Calculated properties

We ran DFT-PBEsol on the Ca4Hf3O10 member of the Ruddlesden-Popper homologous series ((001) film at 0% biaxial strain, space group P21/c) (remark: not checked against measurements; the Ruddlesden-Popper cell can't hold tilts that may lower it) and found that its total-energy difference (strained minus stress-free cell) is 44.7 meV per formula unit and its average in-plane normal stress (positive in tension) is -0.1 GPa.

We ran DFT (LDA) on Ba-doped SrTiO3 perovskite (4 Ba replacing Sr per 8 f.u.) (one quasi-random cell, (111) film at 0% biaxial strain, space group Cc) (remark: not checked against measurements; for one orientation of the dopants) and found that its total-energy difference (strained minus stress-free cell) is -0.3 meV per formula unit and its average in-plane normal stress (positive in tension) is 0.0 GPa.